Calculated properties

Within r²SCAN+D3(BJ), a phosphorus-on-sulfur substitution in NbMoSSe3 (P3m1, #156) (substitution level 1/4) is found to have a density of electronic states g(E) within roughly 0.4 eV on either side of the Fermi level of 0.327 states/eV per atom.
Li2PdP2O7 (Imma, #74) was studied in PBE0@PBE, where its computed energy gap between occupied and unoccupied states equals 3.454 eV.
VMo3 (Cmmm) was studied in DFT-PBEsol (remark: without LO-TO splitting), where its highest Γ-point phonon frequency equals 286 cm-1.
A slab model of the (100) surface of ZrTiSi2 (ca. 10 Å thick, in the ordered crystal's own setting, outermost Zr sites occupied by Ta) was studied in DFT-PBEsol, where its density of electronic states g(E) within roughly 0.2 eV on either side of the Fermi level equals 0.496 states/eV per atom.
A nanosheet of orthorhombic GeSe (1L) was studied in rev-vdW-DF2 (remark: doubtful), where its average electron effective mass equals 0.20 mₑ.
Within DFT-PBE, a phosphorus-on-sulfur substitution in rock-salt BaS (Fm-3m, #225) (substitution level 1/16) (remark: doubtful) is found to have a total spin magnetic moment of the cell of 1 Bohr magnetons.
Within DFT-PBEsol, CaTiO2Te(11-20) (P3m1, #156) (slab thickness = 5.5 Å) is found to have a computed band gap of 0.8 eV.
Within DFT (LDA), a neutral phosphorus monovacancy (site 1 of 7) in GaAl6P7 (Cm, #8) (42-atom supercell) (remark: doubtful: the moment doesn't fit the electron count, so bands are partly filled on this k-mesh) is found to have a total spin magnetic moment of the cell of 0.644 Bohr magnetons and a largest local spin magnetic moment μ_spin of 0.043 Bohr magnetons.
Within HSE03, Ta2O5(010) (Cmmm, #65) (slab thickness = 6.5 Å) is found to have an electron affinity of 3.3 eV. When Ta2O5 (phase not stated) is measured, the electron affinity is 3.3 eV.
Mo3ReS5Te3 (Cm) was studied in rev-vdW-DF2, where its computed band gap equals 0.0 eV.
zinc-blende SnC (F-43m, #216) was studied in DFT-PBEsol, where its mean atomic volume equals 16 Å3/atom.
Within DFT-PBE, Zn2SSe (P-4m2) is found to have a lattice parameter a of 3.947 Å, a c of 5.583 Å, a mass density of 4.617 g cm⁻³, a mean distance to the closest neighbouring atom of 2.397 Å and a mean bond length at the Zn site for 4-fold coordination of 2.418 Å.
A (110)-oriented surface of argutite (GeO2) (slab thickness = 9.4 Å) was studied in HSE06@PBE, where its VBM depth below vacuum equals 9.0 eV.
Within DFT-PBE, the (001) surface of MnP-type NiSi (Pnma) (5.6 Å film) is found to have a density of electronic states g(E) within roughly 0.2 eV on either side of the Fermi level of 0.645 states/eV per atom.
Bi2SeSCl2 (Pmc2_1, #26) was studied in DFT (LDA), where its computed band gap equals 1.5 eV.
Within DFT-PBEsol, W3Mo2N5 (P-6m2, #187) is found to have a density of electronic states g(E) within roughly 0.4 eV on either side of the Fermi level of 0.528 states/eV per atom.
Ge5S2Te3(010) (Cm, #8) (slab thickness = 8.0 Å) was studied in DFT-PBEsol, where its VBM depth below vacuum equals 4.8 eV.
Within r²SCAN+D3(BJ)-ATM, a nanosheet of CuHFCl (R3m, #160) (2-layer-thick film) is found to have a cleaving energy of 0.9 J m⁻².
D023-ZrGa3(100) (slab thickness = 4.0 Å) was studied in DFT-r2SCAN (remark: doubtful: it includes the strain energy of another functional's geometry), where its surface energy σ equals 1.3 J m⁻².
Within rVV10, Pd(001) (Fm-3m, #225) (slab thickness = 3.9 Å) (remark: doubtful: it includes the strain energy of another functional's geometry) is found to have a surface energy σ of 1.7 J m⁻². As measured, Pd (fcc, Fm-3m) has a mean surface energy of 2.1 J/m².
A nanosheet of Bi2Sb2SeTe5 was studied in DFT-PBEsol, where its lattice parameter a equals 4.247 Å, its b-axis length equals 7.358 Å and its thickness excluding van der Waals radii equals 7.421 Å.
A neutral Hf-on-Ta antisite in HfTaC2 (P4/mmm) (32-atom cell) was studied in SCAN, where its density of electronic states g(E) within roughly 0.4 eV on either side of the Fermi level equals 0.209 states/eV per atom.
Within PW91, A7 Sb(11-20) (slab thickness = 8.8 Å) (remark: doubtful) is found to have a density of electronic states g(E) within roughly 0.2 eV on either side of the Fermi level of 0.180 states/eV per atom.
A neutral bismuth monovacancy (site 1 of 2) in monoclinic BaBiO3 (C2/m, #12) (30-atom supercell) was studied in DFT-PBE, where its density of electronic states g(E) within roughly 0.4 eV on either side of the Fermi level equals 0.101 states/eV per atom.
Within DFT-PBE, a neutral bromine monovacancy in SrHBr (P4/nmm, #129) (24-atom host supercell, chemical potentials taken from the elemental phases) (remark: doubtful: it includes the strain energy of another functional's geometry) is found to have an energy of formation of 3.9 eV.
Within DFT-PBEsol, a neutral interstitial hydrogen atom in HfTiSi2 (Pmc2_1, #26) (32-atom supercell) is found to have a density of electronic states g(E) within roughly 0.4 eV on either side of the Fermi level of 0.346 states/eV per atom.
Pt substituting for Ni (8-fold site) in Ti3Ni4 (R-3) (12.5% Pt) was studied in DFT-r2SCAN, where its density of electronic states g(E) within roughly 0.4 eV on either side of the Fermi level equals 0.814 states/eV per atom.
TbYAl8 (Imm2) was studied in PET-OMat-S (machine-learned potential), where its ΔEf equals -0.3 eV per atom.
Within DFT-r2SCAN, a zirconium-on-titanium substitution in Hf3TiAl2C2 (P3m1, #156) (substitution level 1/4) is found to have a density of electronic states g(E) within roughly 0.4 eV on either side of the Fermi level of 0.308 states/eV per atom.
A neutral molybdenum monovacancy in WMoGe2Si2 (P4mm, #99) (24-atom host supercell, chemical potentials taken from the elemental phases) was studied in PET-OMAD-S (machine-learned potential), where its energy of formation equals 3.4 eV.
Within DFT-PBEsol, the (100) surface of Ag3Sn (Pmmn) (4.8 Å film) is found to have a surface energy σ of 0.8 J m⁻².
Within RPBE, BaMnAu2(110) (P4/mmm, #123) (slab thickness = 9.7 Å) is found to have a magnetic moment of 1.1 μB per atom.